Simulation summary

adsorbate-free W(110) against model SiOCH (methylated a-SiO₂, 2.8 Si-bound CH₃ and 1.4 OH per square nanometre), initial uptake of bis(ethylcyclopentadienyl)ruthenium after the inhibitor 3-hexyne (100 Pa; a layer with a one-molecule gap in each cell wherever it stays), precursor supplied at 10 Pa / transition-state theory on rev-vdW-DF2//r2SCAN+rVV10 (no better than guessing on published processes) (remark: this method missed its lab check on sticking probabilities; first steps on ideal surfaces, not a film's selectivity; one patch of a glass that a learned potential made; the slab may have a lower form; this approach missed its lab check on selectivity; uptake on SiOCH may be too high; uptake on W(110) may be too low) / base-10 logarithm of the uptake rate on W(110) relative to SiOCH at 250 °C 11.2 / base-10 logarithm of the uptake rate on W(110) relative to SiOCH at 350 °C 8.7